DFT results

| Compound | Theory | Remark | Result |
|---|---|---|---|
| Si-terminated hexagonal MoSi2(10-11) with adsorbed MoCl2 | rev-vdW-DF2 | a bond is so stretched that an adsorbate may be little more than its pieces; some starts fell apart, so it may be short-lived | shortest adsorbate-to-substrate Mo–Si bond distance 2.30 Å; nearest-neighbor distance from adsorbate Mo to surface Mo 2.64 Å; shortest adsorbate-to-substrate Cl–Si bond distance 2.13 Å; Mo-Cl bond length of the adsorbed species 2.29 Å |
| Mo(N(CH3)2)3 adsorbed on Si-terminated Mo5Si3(110) | rev-vdW-DF2 | - | shortest adsorbate-to-substrate Mo–Si bond distance 2.52 Å; nearest-neighbor distance from adsorbate Mo to surface Mo 3.03 Å; shortest adsorbate-to-substrate C–Mo bond distance 2.66 Å; shortest adsorbate-to-substrate H–Mo bond distance 2.10 Å; shortest adsorbate-to-substrate N–Mo bond distance 2.20 Å; maximum Mo-N bond length within the adsorbate 2.24 Å |